Computed values

amorphous InGaZnO4 of low density (5.53 g/cm³), In atom (bonded to 5 O; 3.85 Å from the defect) at interstitial H (charge +1; as a hydroxyl; nearest metals Zn at 2.6 Å, In at 2.7 Å, In at 2.8 Å, Ga at 3.2 Å and Ga at 3.2 Å)
functional: r2SCAN
remark: such values missed their lab check, which had only other elements; a learned potential made the glass; includes a lasting rearrangement of the glass
quadrupole coupling C_Q of ¹¹⁵In: -126 MHz
field-gradient asymmetry η: 0.31